Computed values

| crystal | space group | case | method | remark | formation energy [eV atom⁻¹] |
|---|---|---|---|---|---|
| ordered In0.25Al0.5Ga0.25As0.25P0.25Sb0.5 | #1 | periodic 2/2 multilayer | HSE | - | -0.4 |
| CsPbP | R3m | - | WC | doubtful: it includes the strain energy of another functional's geometry | -0.3 |
| Nb2Ru3Ge2 | R3m | - | GGA-PBEsol | - | -0.4 |
| LaScAg2Cd2P4 | P3m1 | 2 + 2 superlattice | r²SCAN | - | -0.7 |